| Formula | Space group | Case | Theory | Remark | ΔE_sub [eV] |
|---|---|---|---|---|---|
| Mg2SiO4 | Fd-3m, cubic | Ir(Si), substitution level 1/4 | DFT-r2SCAN | - | 9.9 |
| IrCoCu2Al6 | P3m1, trigonal | Pt(Ir), substitution level 1/4 | DFT-PBEsol | - | -0.4 |
| Cr4CoGaS8 | F-43m, cubic | Bi(S) (next to 1 Co and 3 Cr), substitution level 1/32 | DFT-PBEsol | - | 2.3 |
| SrMg6Al2 | P4/mmm, tetragonal | Y(Sr), substitution level 1/4 | DFT-HSE06 | - | -0.1 |
| Hf3S5Te | P3m1, trigonal | Sb(Te), substitution level 1/4 | rVV10 | - | 1.1 |
| Hg3SSe2 | Cc, monoclinic | In(Hg) (site 3 of 3), substitution level 1/18 | vdW-DF-cx | doubtful: it includes the strain energy of another functional's geometry | -0.6 |
| purple plague (AuAl2) | Fm-3m | Si substituting for Al, 1 in 16 | DFT-r2SCAN | - | 0.9 |
| CsNa2F3 | Immm, orthorhombic | S(F) (6-fold site), substitution level 1/15 | DFT-r2SCAN | doubtful: it relaxed to a cell whose proportions differ from the given one's by over 8% | 5.4 |